Computed values

1. tetragonal BeSi3P2 (I-4m2, tetragonal), carriers: holes, per-atom: 0.1: r2SCAN meta-GGA superconducting temperature with 0.1 holes per atom in r2SCAN 2.8 K, superconducting temperature by anisotropic theory with 0.1 holes per atom in r2SCAN 2.8 K, electron-phonon coupling λ with 0.1 holes per atom in r2SCAN 0.47, logarithmic mean energy of the phonons that couple with 0.1 holes per atom in r2SCAN 29.7 meV